Computed values

rev-vdW-DF2 predicts that HCHO adsorbed on Rh(211) has a ΔZPE_ads of 0.05 eV, a sum of net atomic Bader charges over the adsorbate of -0.36 e, an adsorbate-induced work function change, one adsorbate per 1.07 nm² of 0.00 eV and a highest-frequency harmonic mode of the adsorbate of 2922 cm-1. rev-vdW-DF2 gives BH2OC(CH3)(CHC(CH3)(O)) adsorbed on Ru(0001) a ΔZPE_ads of -0.15 eV, a sum of net atomic Bader charges over the adsorbate of -0.88 e, an adsorbate-induced work function change, one adsorbate per 1.02 nm² of -0.81 eV and a highest-frequency harmonic mode of the adsorbate of 3039 cm-1. rev-vdW-DF2 gives AlF3 adsorbed on Al/Ir-terminated IrAl(110) a ΔZPE_ads of 0.03 eV, a sum of net atomic Bader charges over the adsorbate of -0.33 e, an adsorbate-induced work function change, one adsorbate per 1.02 nm² of 0.65 eV and a highest-frequency harmonic mode of the adsorbate of 837 cm-1. rev-vdW-DF2 gives CH3CCH adsorbed on Mo(111) a ΔZPE_ads of -0.01 eV, a sum of net atomic Bader charges over the adsorbate of -1.37 e, an adsorbate-induced work function change, one adsorbate per 1.2 nm² of -0.33 eV and a highest-frequency harmonic mode of the adsorbate of 2964 cm-1.